{"compound": "amorphous Nb0.7Al0.3O2.2/1L-WSe2 heterojunction", "method": "r2SCAN", "remark": "a learned potential made the glass; this method failed its lab check", "insulator density [g/cm³]": 3.624, "high-frequency dielectric constant of the insulator": 3.648}